At the r2SCAN meta-GGA level, a Ga atom (bonded to 4 O; 3.93 Å from the defect) at an O vacancy holding one H (charge -1; as H on metal; the missing O was bonded to 1 In, 1 Ga and 1 Zn; nearest metals Ga at 1.8 Å, Zn at 1.9 Å, In at 2.6 Å, Ga at 2.8 Å and Ga at 3.4 Å) in low-density a-InGaZnO4 (ρ = 5.53 g/cm³) (remark: not checked against measurements; a learned potential made the glass; metals trap two of the electrons, and in HSE06 such forms are almost never as stable as charge +1; without the cell's charged background, about 0.2 eV higher per unit of positive charge; with the core hole its sign may differ) shows a Ga 1s binding energy shift in the initial-state approximation, relative to the Ga mean in the pristine film of 0.42 eV and a change in the atom's initial-state Ga 1s binding energy on introducing the defect of -0.03 eV.

At the r2SCAN meta-GGA level, a Ga atom (bonded to 5 O; 3.95 Å from the defect) at interstitial H (charge -1; as a hydroxyl; nearest metals Ga at 2.4 Å, Ga at 2.7 Å, Ga at 2.8 Å, Ga at 2.9 Å and Ga at 3.1 Å) in non-crystalline Ga2O3 (remark: not checked against measurements; a learned potential made the glass; metals trap two of the electrons, and in HSE06 such forms are almost never as stable as charge +1; without the cell's charged background, about 0.2 eV higher per unit of positive charge; with the core hole its sign may differ) shows a Ga 1s binding energy shift in the initial-state approximation, relative to the Ga mean in the pristine film of -0.18 eV and a change in the atom's initial-state Ga 1s binding energy on introducing the defect of 0.06 eV.

At the r2SCAN meta-GGA level, a Ga atom (bonded to 4 O; 3.45 Å from the defect) at an O vacancy holding one H (charge +1; as H on metal; the missing O was bonded to 3 Ga; nearest metals Ga at 1.7 Å, Ga at 2.0 Å, Ga at 2.2 Å, Ga at 3.5 Å and Ga at 3.5 Å) in a-InGaZnO (In:Ga:Zn = 1:3:2) (remark: not checked against measurements; a learned potential made the glass; without the cell's charged background, about 0.2 eV higher per unit of positive charge; with the core hole its sign may differ) shows a Ga 1s binding energy shift in the initial-state approximation, relative to the Ga mean in the pristine film of 0.21 eV and a change in the atom's initial-state Ga 1s binding energy on introducing the defect of 0.09 eV.